DFT results

Calculations on Li2GeWO6 (R-3) (biaxially strained by +3.6% in the (10-10) plane, cell otherwise fixed) with PET-OMat-S (machine-learned potential) yield a total energy per atom referenced to zero strain of 29.83 meV per atom and a mean biaxial stress (tension positive) of 12.38 GPa.

With PBE+D3(BJ), we obtain for Al5As2Sb3 (I-4m2) (+1.5% biaxial strain in the (001) plane, other dimensions held) a total energy per atom referenced to zero strain of 4.931 meV per atom and a mean biaxial stress (tension positive) of 1.918 GPa.

With WC, we obtain for IrPtSi2 (Pmn21) a DOS within ~0.2 eV of EF of 0.135 states/eV per atom.

With DFT (r2SCAN), we obtain for VTa2C3 (C2/c) a V/N of 10.5 Å³/atom.